Computed values

With r²SCAN+rVV10, we obtain for a short-circuited Pt(111)/wurtzite Al0.67Sc0.33N(0001)/Pt(111) capacitor (8 cation planes thick, ordered alloy with zigzag chains of the rarer cation, fcc Pt strained to fit the film, abrupt single-domain model, with 1/3 N added for each outermost cation at its top interface, polarized toward the top interface, at the interface that the polarization points away from) (remark: not checked against measurements) a number of contacts per unit area between film Al and electrode Pt atoms of 21.7 per nm², a shortest Al(film)–Pt(electrode) distance of 3.03 angstrom and an avg. contact length, film Al to electrode Pt of 3.05 angstrom.